Computed values

We ran DFT (r2SCAN) on a (010) slab of orthorhombic FePRe in Pnma (slab thickness = 3.7 Å) and found that its magnetic moment is 1.1 μB per atom.
When a (100) slab of tetragonal ErRu₂Si₂ in I4/mmm (slab thickness = 4.1 Å) is calculated with DFT-PBEsol, the magnetic moment is 0.5 μB per atom.